Formula  Space group  Theory  Energy of formation [eV/atom]  experimental value
TiPd2  Immm  DFT-r2SCAN  -0.65  -
Rh4Cu2B3  Amm2  DFT-r2SCAN  -0.30  -
Cu3Al2Se6  I-42d  DFT-r2SCAN  -0.49  -
Zr2Fe7  C2/m  DFT-r2SCAN  -0.11  -
Y6InSi2Te3  C2/m  r2SCAN+rVV10  -1.20  -
Rb2K2ZnAs2  R-3m  r2SCAN+rVV10  -0.56  -
Ni5Pt2Ga2  C2/m  DFT-r2SCAN  -0.27  -
MoPd6Cu  P4/mmm  DFT-r2SCAN  -0.10  -
CaLa2HfO6  R3  DFT-r2SCAN  -3.66  -
Ba5Ru2O9Br2  P6_3/mmc  DFT-r2SCAN  -2.35  -
PdAlO2  P63/mmc  DFT-r2SCAN  -2.22  -
LaScPd4  Cmcm  DFT-r2SCAN  -0.83  -
Na3Ag3MgBr8  R-3m  r2SCAN+rVV10  -1.22  -
NiMo3S4  P-1  DFT-r2SCAN  -0.70  -
BaSr4Mg  P4/mmm  DFT-r2SCAN  -0.01  -
CaPt2GeSi  P4/nmm  DFT-r2SCAN  -0.93  -
BaZr4(AsO4)6  R-3  DFT-r2SCAN  -2.33  -
Bi2O2S  C2/c  DFT-r2SCAN  -0.92  -
C7H9N3O  P21/c  r2SCAN+rVV10  -0.17  -
Cu3Ag  C2/c  DFT-r2SCAN  0.10  -
CoNi2Pt  I4/mmm  DFT-r2SCAN  -0.07  -
Zr3Rh5  Cmcm  DFT-r2SCAN  -0.86  -
Cu3Si  Fm-3m  DFT-r2SCAN  -0.01  Cu3Si (phase not stated): formation enthalpy -13.6 kJ/mol
BaSn3Sb4  Pnma  r2SCAN+rVV10  -0.37  -